Calculated properties

Crystal	Symmetry	Theory	Density of states within about 0.2 eV of the Fermi level [states/eV per atom]
TiPtAl₅	#123	optB86b-vdW	0.494